{"formula": "CaCd2O3", "sg": "Cmcm", "xc": "r2SCAN", "optical dielectric constant calculated with r2SCAN": 4.25}
{"formula": "scandium monogermanide", "sg": "#63", "xc": "r2SCAN", "transport spin polarization (negative if minority spins dominate) [%]": 0.00, "minimum plasma frequency over all directions [eV]": 2.29, "plasma frequency maximized over polarization directions [eV]": 5.79, "ρ0λ [10⁻¹⁶ Ω m²]": 15.8, "best-axis ρλ product [10⁻¹⁶ Ω m²]": 7.4, "ρλ along the worst axis [10⁻¹⁶ Ω m²]": 50.1}
{"formula": "cesium tungstate", "sg": "#62", "case": "(001) slab", "xc": "r2SCAN+rVV10", "surface energy γ [J m-2]": 0.30}
{"formula": "Y2SeS2", "sg": "Immm", "xc": "vdW-DF-cx", "magnetic moment [Bohr magnetons per atom]": 0.00}
{"formula": "barium zinc sulfide BaZnS2", "sg": "#62", "xc": "r2SCAN+rVV10", "bulk elastic modulus [GPa]": 56}
{"formula": "manganese nickel germanide MnNi6Ge", "sg": "#123", "case": "(100) slab", "xc": "r2SCAN", "work function φ [eV]": 4.60}
{"formula": "lithium scandium telluride Li3Sc5Te8", "sg": "#166", "xc": "r2SCAN+rVV10", "volume [Å³ per atom]": 25.4}
{"formula": "titanium sulfide Ti3S", "sg": "#63", "xc": "r2SCAN", "formation energy from the elements [eV per atom]": -0.92}
{"formula": "PtAu2Sn4", "sg": "R-3m", "case": "(0001) surface", "xc": "r2SCAN+rVV10", "surface energy γ [J m-2]": 0.83}
{"formula": "Y2O2Se", "sg": "P-3m1", "case": "(01-11) surface", "xc": "r2SCAN+rVV10", "surface energy γ [J m-2]": 0.87}
{"formula": "Pd3Zn4 intermetallic", "sg": "#71", "xc": "linear response in r2SCAN", "r2SCAN e-ph coupling parameter λ (incl. SOC correction, if any)": 0.25}
{"formula": "Zr3SiC", "sg": "#63", "xc": "r2SCAN", "crystallographic density Dx [g cm⁻³]": 6.04, "energy relative to competing phases [meV/atom]": 29, "cohesion energy [eV per atom]": 6.75, "total density of states (TDOS) at EF [per eV per atom]": 0.52}
{"formula": "Al2(C8H22N2)(PO4)2F2", "sg": "#2", "xc": "r2SCAN+D4", "formation energy from the elements [eV per atom]": -1.05}
{"formula": "manganese aluminum boride Mn3Al2B2", "sg": "#65", "case": "(101) slab", "xc": "r2SCAN", "surface energy γ [J m-2]": 1.85}
{"formula": "palladium telluride Pd13Te2", "sg": "#12", "case": "(021) slab", "xc": "r2SCAN", "surface energy γ [J m-2]": 1.30}
{"formula": "Sc2TeI2", "sg": "#166", "xc": "G0W0@r2SCAN", "G0W0 electron lifetime at 2 eV [fs]": 1.7, "electron IMFP at 2 eV (G0W0) [nm]": 0.3, "electron IMFP at 5 eV (G0W0) [nm]": 0.6}
{"formula": "tantalum niobium carbide TaNb2C2", "sg": "#166", "case": "(01-15) slab", "xc": "r2SCAN", "work function φ [eV]": 4.05}
{"formula": "pyrite-type magnesium ditelluride", "xc": "r2SCAN", "maximum directional lattice thermal conductivity at 300 K from the Boltzmann transport equation with r2SCAN [W/m-K]": 4.01, "r2SCAN isotope effect P = (κ_pure − κ_nat)/κ_nat on the lattice thermal conductivity at 300 K [%]": 10.8}
{"formula": "copper(II) iodate", "sg": "#4", "xc": "r2SCAN+U", "magnetic moment [Bohr magnetons per atom]": 0.00}
{"formula": "copper mercury selenide CuHgSe2", "sg": "#122", "xc": "HSE06", "computed band gap [eV]": 0.00}
{"formula": "Ta3Mo intermetallic", "sg": "#225", "xc": "r2SCAN", "transport spin polarization (negative if minority spins dominate) [%]": 0.00, "minimum plasma frequency over all directions [eV]": 8.36, "plasma frequency maximized over polarization directions [eV]": 8.36, "ρ0λ [10⁻¹⁶ Ω m²]": 5.0, "best-axis ρλ product [10⁻¹⁶ Ω m²]": 5.0, "ρλ along the worst axis [10⁻¹⁶ Ω m²]": 5.0}
{"formula": "Nb2MoRu intermetallic", "sg": "#225", "xc": "G0W0@r2SCAN", "G0W0 electron lifetime at 2 eV [fs]": 12.3, "electron IMFP at 2 eV (G0W0) [nm]": 5.8, "electron IMFP at 5 eV (G0W0) [nm]": 1.2, "hot-hole lifetime at 2 eV (G0W0) [fs]": 13.9, "inelastic mean free path (IMFP) of 2 eV holes from G₀W₀ [nm]": 5.9}
{"formula": "barium yttrium nickel oxide BaY2NiO5", "sg": "#71", "case": "temperature: 300, mass of: Ba, mass: 226.0", "xc": "Boltzmann equation in the hybrid HSE06, with Ba's mass set to 226", "remark": "without scattering by spins", "average lattice thermal conductivity at 300 K from the Boltzmann transport equation (HSE06, mass of one element changed) [W/m-K]": 2.68, "lattice thermal conductivity along the most conductive direction at 300 K from the Boltzmann transport equation (HSE06, atomic mass of one element changed) [W/m-K]": 3.33, "smallest principal value of the HSE06 BTE lattice thermal conductivity tensor at 300 K with the mass of one element artificially altered [W/m-K]": 2.14, "ratio of maximum to minimum directional lattice thermal conductivity at 300 K from the Boltzmann transport equation with HSE06 and a modified atomic mass for one element": 1.56, "average isotopically pure lattice thermal conductivity at 300 K (BTE, HSE06, atomic mass of one element changed) [W/m-K]": 2.69, "lattice thermal conductivity along the a axis at 300 K from the Boltzmann transport equation using HSE06, with the mass of one element altered [W/m-K]": 3.33}
{"formula": "SiTeS", "sg": "#14", "xc": "a photodiode's simulation (drift-diffusion, with HSE06's gap and AMSET on r2SCAN's bands)", "PD bandwidth [GHz]": 3.85, "product of 3 dB bandwidth and QE [GHz]": 3.85, "J_sat [A/cm²]": 142.7, "QE at 355 nm [%]": 100}
{"formula": "tin(II) tetrachloroaluminate", "sg": "#15", "case": "(31-1) slab", "xc": "r2SCAN+rVV10", "surface energy γ [J m-2]": 0.16}
{"formula": "Sr3Mg7Ga4 intermetallic", "sg": "#12", "case": "(40-3) slab", "xc": "r2SCAN", "surface energy γ [J m-2]": 0.83}
{"formula": "palladium tin sulfide PdSnS", "sg": "#198", "xc": "HSE06", "computed min. direct gap [eV]": 0.69, "computed Eg^SOC [eV]": 0.31}
{"formula": "rubidium indium sulfide RbIn5S8", "sg": "#12", "xc": "strained cells' stresses (r2SCAN+rVV10)", "longitudinal modulus CL as entered in AMSET [GPa]": 73}
{"formula": "actinium indium sulfide Ac3InS6", "sg": "#36", "xc": "Boltzmann equation in r2SCAN+rVV10", "wave-like tunneling fraction of the lattice thermal conductivity at 300 K from the Boltzmann transport equation with r2SCAN [%]": 4.04, "ratio of maximum to minimum directional lattice thermal conductivity at 300 K from the Boltzmann transport equation with the r2SCAN functional": 1.47, "κ_lat along the lowest-conductivity axis (T = 300 K, BTE, r²SCAN) [W/m-K]": 2.85, "r2SCAN BTE mode-averaged phonon linewidth normalized by frequency at 300 K [%]": 1.43, "average κL at 300 K (BTE, r2SCAN) [W/m-K]": 3.40}
{"formula": "filled skutterudite SrRu4Sb12", "case": "(100) slab", "xc": "r2SCAN", "surface energy γ [J m-2]": 0.85}
{"formula": "lanthanum gold aluminum germanide LaAu2AlGe", "sg": "#129", "xc": "r2SCAN", "volume [Å³ per atom]": 20.8}
{"formula": "scandium selenide ScSe2", "sg": "#12", "case": "temperature: 300", "xc": "HSE06", "lattice thermal conductivity along the most conductive direction at 300 K from the Boltzmann transport equation with HSE06 [W/m-K]": 8.13, "mean phonon thermal conductivity κph at 300 K for isotopically pure material (Boltzmann transport, HSE06) [W/m-K]": 6.01, "4ph share of the total scattering rate of heat-carrying phonons at 300 K (HSE06 phonon BTE) [%]": 9.0, "Λ50 at 300 K (phonon BTE, HSE06) [nm]": 30.5, "lattice contribution to the a-axis thermal conductivity at 300 K (HSE06 + BTE) [W/m-K]": 2.68, "κph,b (300 K, HSE06 BTE) [W/m-K]": 8.13}